Computed values

PBEsol ΔSCF on HSE06 geometries predicts that an added Si atom (bonded to 1 O at 1.70 Å and 1 As at 2.50 Å with an angle of 103°; 0.2 Å into the In0.5Ga0.5As from the interface) at a Ga dangling bond (backed by two As and one O) with Si in place of the Ga (charge 0; 0.2 Å into the In0.5Ga0.5As from the interface) in a stack of Al₂O₃/In₀.₅Ga₀.₅As(001) stack (cation-terminated substrate) (remark: atoms' shifts narrowly missed their lab check; one small model of the interface; the alloy is an ordered stand-in) has a core-level Si 2p binding energy (from the valence band maximum of In0.5Ga0.5As, calibrated to one measured line) of 100.53 eV. rev-vdW-DF2 predicts that chd adsorbed on Mo(110) precovered with 1.1 PhMe per nm² (1.75 nm² cell, chd: 1,3-cyclohexadiene) (remark: this method missed its lab check on clean surfaces; the clean surface's cell may differ in width) has a change in adsorption energy from the clean surface (positive if weaker) of 0.13 eV. RPBE at r²SCAN's lattice predicts that Al_{Hf}–S_{O} in monoclinic hafnium(IV) oxide (P2₁/c) (charge +3, at a 3-fold site of O, C1 symmetry, local vibrational mode: the highest of 2, mainly a stretch of O-S) (remark: its lab check passed, but had no case like this) has a harmonic wavenumber of 914 cm-1. rev-vdW-DF2 gives a ZrSSe (S-Zr-Se from the bottom) on ZrS₂ bilayer with the top layer displaced halfway from the AbC AbC toward the AbC BcA stacking (stacking order: bottom → top, anions: uppercase, in-plane lattices: strained to match) (remark: not checked against measurements; sensitive to the choice of valence shells) an energy relative to AbC AbC stacking of 27.41 meV per unit cell and an interlayer spacing between the facing atomic planes of 3.069 Å. r²SCAN+rVV10 gives the reaction H* + H* → H2(g) (recombinative desorption) at two bonded surface atoms (Ga-H and Sb-H) on otherwise clean GaSb(110) surface (1.58 nm² surface cell) a zero-point correction to the activation barrier of -0.06 eV and a zero-point correction to the reaction energy (to the separated products) of -0.09 eV. hybrid DFT (HSE06) gives an O dangling bond (backed by one Si) with added F near the interface of SiO2 on Si0.75Ge0.25(001) strained to Si (5.4 Å into the amorphous SiO2 from interface 1) (remark: one site in one model; the passivant doesn't stay bonded at the defect; the defect moves or rebonds away from this site; this method missed its lab check) an isotropic O-17 hyperfine coupling of the atom with the most spin (charge state -1) of -42.4 MHz. G0W0@ωB97X-D3(BJ)//ωB97X-D3(BJ) predicts that gaseous Co(iPr-amd)2 (name: bis(N,N'-diisopropylacetamidinato)cobalt) (remark: not checked against measurements) has a binding energy of occupied level 7 (counted from the highest, with levels of like energy grouped) of 8.4 eV, a binding energy of occupied level 8 (counted from the highest, with levels of like energy grouped) of 8.9 eV, a binding energy of occupied level 9 (counted from the highest, with levels of like energy grouped) of 9.7 eV, a binding energy of occupied level 10 (counted from the highest, with levels of like energy grouped) of 10.1 eV, a binding energy of occupied level 11 (counted from the highest, with levels of like energy grouped) of 10.2 eV and a binding energy of occupied level 12 (counted from the highest, with levels of like energy grouped) of 10.5 eV. r²SCAN+rVV10 gives the etch step PF3(g) → F (on 3 Sr and 1 Ti) + PF2 (on 1 O and 2 Sr), with the surface's Ti-O, Sr-O and Sr-O parted (PF3 breaking its P-F bond) on bare SrO-terminated tetragonal SrTiO₃(001) (1.21 nm² surface cell) (remark: not checked against measurements) a reaction energy (from the separated reactants to the product) of -3.11 eV. DFT (r2SCAN) predicts that an O vacancy with added 2 H near the interface of Hf0.5Zr0.5O2/SiO2 on Si(001) (0.1 Angstrom into the amorphous Hf₀.₅Zr₀.₅O₂ layer from interface 2, the first SiO₂–Hf₀.₅Zr₀.₅O₂ interface) (remark: one site in one model; one charge is only metastable; includes a wider rearrangement of the stack; the same calculation in HSE06 missed its lab check) has a transition level above valence band of Si (+2/0) of -0.01 eV. ωB97M-V//r²SCAN+rVV10 gives RuCp2 adsorbed on bare anatase TiO2(001) (molecular adsorption, coverage 0.78 nm⁻²) (remark: not checked against measurements; the real surface's reconstruction is left out; the surface is metastable, as it has a lower form; a bond of the surface opens) an adsorption energy (negative if bound) of -0.82 eV. RPBE predicts that Al_{Ge}–P_{Ge} in germanium (C3v-symmetric defect of charge 0, computed at the measured unit-cell dimensions) has a mean distance from P to 3 Ge neighbours (for the defect's P, 64-site cell, one k-point) of 2.404 Å and a bond length Al-P (at the defect, 64-site cell, one k-point) of 2.398 Å. ωB97M-V/SMD//B3LYP-D4 gives the aqueous cleavage of the Si-Si bond of SiF3-SiH2CH3 (a cluster model of carbon-doped silicon) by F⁻ (3 further explicit waters, etchant at 1 mol/L, associative path) (remark: this method missed its lab check; the change with temperature is unreliable) a Gibbs energy barrier at 80 °C (largest rise from the reactants or any minimum reached first) of 101.0 kJ/mol and a log10 of the Eyring rate per bond in s⁻¹ (80 °C, 1 mol/L of etchant) of -2.1. PBEsol (partly with r²SCAN force constants) + T-matrix and Boltzmann transport predicts that Sb_{Te} in zinc telluride (q = -1, n_def = 1 × 10²⁰ cm⁻³, no scattering by free carriers) (remark: the same calculation in r2SCAN missed its lab check on dopants that give free carriers; the defect's scattering is probably a little low; the change in the bonds probably reaches beyond the atoms calculated) has a reduction of the lattice thermal conductivity at 300 K of 5.8 % and an added thermal resistivity at 300 K of 2.8 m K/kW. LAK on r²SCAN geometries predicts that an O atom (bonded to 4 In; 3.53 Å from the defect) at an O vacancy holding one H (charge -1; as H on metal; the missing O was bonded to 2 In and 1 Ga; nearest metals Ga at 1.9 Å, In at 2.1 Å, In at 2.3 Å, In at 3.2 Å and Ga at 3.3 Å) in amorphous In-Ga mixed oxide with a molar In-to-Ga ratio of 2:1 (remark: such values missed their lab check; a learned potential made the glass; metals trap two of the electrons, and in HSE06 such forms are almost never as stable as charge +1) has a quadrupole coupling C_Q of ¹⁷O of 2.97 MHz. r²SCAN+rVV10 with HSE06 band edges + a polaron self-interaction correction gives Br_{O} in α-molybdic anhydride (Pnma) (4c site, 1-fold coordinated by molybdenum, average site–Mo distance 1.67 Å) (remark: a lower state may be missing; such peaks were too low in GaN; this method missed its lab check on levels) an emission peak if radiative (hole capture at charge 0) of 1.64 eV. transition-state theory on r²SCAN+rVV10 gives one Cl2 molecule in amorphous GeS2 (at one cell's bottleneck, centred 2.57 Å from the nearest atom of the undisturbed glass, closest contact Cl to S 2.83 Å) (remark: not checked against measurements; a learned potential made the glass; may hold only below about 10^3 Pa; for the intact gas, which may also react with the glass; uncertain by an order of magnitude or more; a real film may be far more permeable) a log10 of the permeability in mol/(m s Pa) (that cell's, dilute gas, 25 °C) of -26.6.